{"compound": "SrBi₂O₆", "space_group": "P6₃/mcm, No. 193", "system": "(101̄1) face, d_slab = 8.8 Å", "method": "rev-vdW-DF2", "CBM depth below vacuum [eV]": 6.58}
{"compound": "corundum-type vanadium(III) oxide", "system": "N-for-O substitution, sublattice concentration 1/24", "method": "DFT-PBEsol", "average DOS within approximately ±0.4 eV of the Fermi level [states/eV per atom]": 0.523, "spin polarization around the Fermi energy [%]": 31.90, "net spin magnetic moment per cell [μB]": 16.99, "maximum site-projected spin moment [μB]": 0.935}
{"compound": "InGa3AsSb3", "space_group": "Cm", "system": "(010) surface, 5.5 Å film", "method": "DFT-r2SCAN", "average distance from each atom to its closest neighbor [Å]": 2.802, "extent of the slab's atomic coordinates along the surface normal [Å]": 3.552, "shortest nearest-neighbor distance [Å]": 2.623}
{"compound": "BaAuSn", "system": "(100)-oriented slab, thickness ≈ 10 Å, indices referred to the ordered cell, Sb substituted for the outermost Sn", "method": "DFT-PBEsol", "average distance from each atom to its closest neighbor [Å]": 3.010, "geometric thickness (center to center of the outermost atoms) [Å]": 7.627, "nearest-neighbour separation between a substitutional atom and the host film [Å]": 2.834}
{"compound": "CuAl8", "space_group": "I4/mmm", "method": "PET-OMAD-S (machine-learned potential)", "formation enthalpy [eV per atom]": -0.01}
{"compound": "AgBrCl", "space_group": "Cm", "system": "sheet, 4 layers", "method": "rVV10", "remark": "doubtful", "electron work function [eV]": 6.49}
{"compound": "V₂MoFe", "space_group": "Fm3̄m, No. 225", "system": "Mn-for-Fe substitution, sublattice concentration 1/8", "method": "DFT-r2SCAN", "average DOS within approximately ±0.4 eV of the Fermi level [states/eV per atom]": 0.525}
{"compound": "Cs₂NaLi₃As₂", "space_group": "Pm, No. 6", "system": "neutral Na antisite on the As site (next to 4 Li and 2 Na), 32-atom supercell", "method": "DFT-PBEsol", "remark": "doubtful", "net spin magnetic moment per cell [μB]": 0.249, "maximum site-projected spin moment [μB]": 0.021}
{"compound": "KPtO₆I", "space_group": "P312, No. 149", "system": "(112̄0) face, d_slab = 10.4 Å", "method": "DFT-r2SCAN", "calculated band gap [eV]": 1.16}
{"compound": "hexagonal copper(I) phosphide", "method": "DFT (LDA)", "average DOS within approximately ±0.4 eV of the Fermi level [states/eV per atom]": 0.145}
{"compound": "Hg2Zn3S3Te2", "space_group": "Cm", "method": "DFT-r2SCAN", "remark": "doubtful", "harmonic mean of the directional hole effective masses [m_0]": 0.468}
{"compound": "Sn₆GeSi₅", "space_group": "Pm, No. 6", "system": "Sb-for-Sn substitution (site 3 of 6), sublattice concentration 1/12", "method": "DFT-HSE06", "average DOS within approximately ±0.4 eV of the Fermi level [states/eV per atom]": 0.196}
{"compound": "Mg₂AuAg", "system": "(110)-oriented slab, about 9 Å thick, with palladium in place of the outermost silver", "method": "PBEsol+SOC", "remark": "doubtful: the k-mesh, or the interpolation on it, may be too coarse", "electron work function [eV]": 4.07}
{"compound": "Fe₂Ir", "space_group": "C2/m, No. 12", "system": "(110) face, d_slab = 10.5 Å", "method": "HISS", "net magnetic moment μ [Bohr magnetons per atom]": 2.50}
{"compound": "Co₂NiPt₂", "space_group": "Amm2, No. 38", "method": "PET-OMat-S (machine-learned potential)", "bulk elastic modulus [GPa]": 180}
{"compound": "KPbIrH₆", "space_group": "P3m1, No. 156", "system": "neutral missing Pb atom, 72-atom supercell", "method": "DFT-HSE06", "calculated maximum gap around the Fermi energy [eV]": 1.978, "calculated energy of the lowest unoccupied state relative to the highest occupied state [eV]": 0.000}
{"compound": "Sr3Ag2In9", "space_group": "C2/m", "system": "neutral In-on-Sr antisite (17-fold site), 28-atom cell, from the pure elements", "method": "DFT (LDA)", "remark": "doubtful: it includes the strain energy of another functional's geometry", "energy of formation [eV]": 2.43}
{"compound": "Zn₃Se₂Te", "space_group": "I4̄m2, No. 119", "method": "Stillinger-Weber (force field)", "elastic stiffness coefficient c44 [GPa]": 33.68, "ν (Hill average)": 0.316, "longitudinal acoustic velocity (polycrystalline average) [km/s]": 4.629, "polycrystalline transverse sound velocity [km/s]": 2.401, "Debye temperature from elastic constants [K]": 274.6}
{"compound": "orthorhombic iridium monosilicide", "system": "(010) face, d_slab = 4.9 Å", "method": "DFT-HSE06", "average DOS within approximately ±0.2 eV of the Fermi level [states/eV per atom]": 0.267}
{"compound": "YSc4N5", "space_group": "C2/m", "system": "(100) surface, 18.6 Å film", "method": "rVV10", "ionisation energy [eV]": 4.08}
{"compound": "Co₃Pd₂", "space_group": "P6₃/mmc, No. 194", "method": "MACE-MPA-0 (machine-learned potential)", "Voigt–Reuss–Hill shear modulus [GPa]": 80.88, "VRH Young's modulus [GPa]": 210.0, "elastic stiffness coefficient c11 [GPa]": 290.8, "elastic stiffness coefficient c12 [GPa]": 135.8, "elastic stiffness coefficient c13 [GPa]": 93.18, "elastic stiffness coefficient c33 [GPa]": 336.8}
{"compound": "Ga₂Al₆N₇P", "space_group": "P3m1, No. 156", "system": "Mg-for-Al substitution (site 6 of 6), sublattice concentration 1/18", "method": "DFT-r2SCAN", "average DOS within approximately ±0.4 eV of the Fermi level [states/eV per atom]": 0.021}
{"compound": "Co₂Pd₃Ni", "space_group": "Cm, No. 8", "system": "Cu-for-Ni substitution, sublattice concentration 1/6", "method": "DFT-HSE06", "remark": "doubtful: the cells may be in different spin or electronic states, so their differences needn't come from the stated change", "substitutional energy [eV]": 0.26}
{"compound": "TiMo₃Si₂C₆", "space_group": "P3m1, No. 156", "system": "B-for-C substitution (site 5 of 6), sublattice concentration 1/24", "method": "GAM", "remark": "doubtful: the cells may differ in a second way, such as a distortion that only some of them made, so their differences needn't come from the stated change", "average DOS within approximately ±0.4 eV of the Fermi level [states/eV per atom]": 0.436}
{"compound": "Gd₂B₃C₂", "space_group": "Cmmm, No. 65", "system": "(010) face, d_slab = 6.8 Å", "method": "r²SCAN+SOC", "remark": "doubtful: it includes the strain energy of another functional's geometry", "E_surf [J/m^2]": 3.27}
{"compound": "ZrIr₂Pd", "space_group": "P4/mmm, No. 123", "method": "DFT-PBEsol", "average DOS within approximately ±0.4 eV of the Fermi level [states/eV per atom]": 0.675}
{"compound": "MnGa₁₂", "space_group": "Im3̄, No. 204", "method": "DFT-r2SCAN", "remark": "doubtful; without LO-TO splitting", "highest Γ-point phonon frequency [1/cm]": 176}
{"compound": "Sc₃Au₂CuZn₃", "space_group": "P6̄2m, No. 189", "method": "SCAN+rVV10", "remark": "doubtful: it includes the strain energy of another functional's geometry", "formation enthalpy [eV per atom]": -0.71}
{"compound": "FrCuO2", "space_group": "Cmcm", "system": "(100) surface, 13.7 Å film", "method": "DFT-HSE06", "E_surf [J/m^2]": 0.17}
{"compound": "UCd₂O₅", "space_group": "C2/c, No. 15", "method": "DFT-PBEsol", "lattice parameter a [Å]": 11.59, "b-axis lattice constant [Å]": 5.376, "unit-cell edge length c [Å]": 7.972}
{"compound": "Pd₃NiGe₄", "space_group": "Pm, No. 6", "system": "neutral missing Pd atom (site 2 of 3), 32-atom supercell", "method": "DFT-HSE06", "average DOS within approximately ±0.4 eV of the Fermi level [states/eV per atom]": 0.240}
{"compound": "HfNbMn2", "space_group": "Fm-3m", "method": "mBEEF", "calculated band gap [eV]": 0.00}